Calculated properties

| crystal | space group | case | theory | remark | result | lab value |
|---|---|---|---|---|---|---|
| Mg3Pt2Au | P4/mmm | -1.5% biaxial strain in the (110) plane | AM05 | - | electronic DOS in a window of about ±0.2 eV centered on the Fermi energy 0.237 states/eV per atom; strain-induced change in total energy 4.455 meV atom⁻¹; average in-plane stress (σ<sub>xx</sub> + σ<sub>yy</sub>)/2 (tensile > 0) -3.049 GPa | - |
| RuLaSi<sub>3</sub> | No. 107 | - | PBEsol | - | minimum optical phonon frequency ω<sub>min</sub> at the Γ point (imaginary modes negative) 138.6 cm⁻¹ | - |
| AlZr<sub>2</sub> | No. 140 | +1.5% uniaxial strain parallel to [100] | LDA | - | electronic DOS in a window of about ±0.2 eV centered on the Fermi energy 1.191 states/eV per atom | - |
| Fr<sub>6</sub>H<sub>2</sub>Br<sub>3</sub>Cl | No. 8 | - | r2SCAN | - | ΔH<sub>f</sub> -1.43 eV/atom | - |
| BeCd3S2Te2 | Fmm2 | - | r2SCAN | - | theoretical density 5.200 g/cm³; ⟨d<sub>NN</sub>⟩ 2.397 Å; unit-cell parameter a 8.380 Å; cell length b 8.628 Å; unit-cell parameter c 11.76 Å; ⟨d<sub>NN</sub>⟩ (Be site, 4-fold coordination) 2.302 Å | - |
| AgPtZn<sub>2</sub> | No. 123 | - | PET-MAD-S 1.6 (machine-learned potential) | without LO-TO splitting | highest phonon wavenumber at q = 0 (without LO–TO splitting) 193 cm⁻¹ | - |
| SnInAgMg | No. 156 | - | PBEsol | - | minimum optical phonon frequency ω<sub>min</sub> at the Γ point (imaginary modes negative) 66.55 cm⁻¹; 300 K lattice-scattering resistivity in the basal plane 19.11 uOhm cm; c-axis resistivity due to electron-phonon scattering at 300 K 21.66 uOhm cm; EPC constant λ 0.566; electron mean free path (EMFP) at 300 K 8.435 nm | - |
| ordered SnS<sub>0.4</sub>Te<sub>0.6</sub> | No. 8 | (001)-plane biaxial strain: +1% | r2SCAN | - | V/N 30.3 Å3/atom | - |
| CdBeSe<sub>2</sub> | No. 115 | (001)-plane biaxial strain: -0.5% | r2SCAN | - | calculated bandgap energy 2.02 eV | - |
| Zn<sub>2</sub>SrCs<sub>2</sub>Se<sub>3</sub>S | No. 8 | - | HSE06 | - | minimum optical phonon frequency ω<sub>min</sub> at the Γ point (imaginary modes negative) 41.67 cm⁻¹ | - |
| RhBaAsO<sub>6</sub> | No. 149 | - | HISS | - | calculated bandgap energy 2.41 eV | - |
| Ba2TaO4 | I4/mmm | at 2 GPa | r2SCAN+rVV10 | - | electronic DOS in a window of about ±0.2 eV centered on the Fermi energy 0.286 states/eV per atom | - |
| HfGeO<sub>4</sub> | No. 88 | +2.4% strain along [100], no Poisson relaxation | optB86b-vdW | - | calculated direct gap E<sub>g</sub>,dir 4.204 eV | - |
| CaMgSe2 | R3m | - | LDA | - | ΔH<sub>f</sub> -1.68 eV/atom | - |
| NbRbSe<sub>3</sub> | No. 36 | (001)-plane biaxial strain: -1% | SevenNet-l3i5 (machine-learned potential) | - | strain-induced change in total energy 0.481 meV atom⁻¹; average in-plane stress (σ<sub>xx</sub> + σ<sub>yy</sub>)/2 (tensile > 0) -0.249 GPa | - |
| SrSnPbTe3 | Imm2 | on the lattice of CaSnPbTe3 | LDA | doubtful | mean clamped-ion dielectric constant 19.00; n<sub>∞</sub> (orientational average) 4.359 | - |
| Ru<sub>5</sub>NbSi<sub>4</sub> | No. 123 | - | HSE06 | - | V/N 12.8 Å3/atom | - |
| CaO | - | (110)-plane biaxial strain: +2% | HSE06 | - | calculated direct gap E<sub>g</sub>,dir 5.614 eV | unstrained CaO (NaCl type, Fm-3m): smallest direct gap = 6.88 eV (single crystal, 2 K, direct gap at X point) |
| AuTi<sub>6</sub>As<sub>2</sub> | No. 189 | - | PET-OMat-S (machine-learned potential) | - | C<sub>44</sub> 65.97 GPa; ν<sub>H</sub> 0.320; speed of sound (longitudinal, polycrystalline) 5.434 km/s; speed of sound (shear waves, polycrystal) 2.799 km/s; Debye temperature Θ<sub>D</sub> from the average sound velocity 364.4 K | - |
| CdNaSb | No. 194 | - | PBEsol | - | bulk modulus 25 GPa | - |
| V2Se5 | C2/c | - | r2SCAN | - | net magnetization 0.57 μB/atom | - |
| BeZn2STeSe | C2, #5 | - | r2SCAN | - | ΔH<sub>f</sub> -0.76 eV/atom | - |
| Mg<sub>3</sub>PCl<sub>3</sub> | No. 6 | - | vdW-DF2 | - | calculated direct gap E<sub>g</sub>,dir 1.667 eV | - |
| Al<sub>3</sub>PtNb<sub>2</sub> | No. 156 | - | r2SCAN | without LO-TO splitting | highest phonon wavenumber at q = 0 (without LO–TO splitting) 357 cm⁻¹ | - |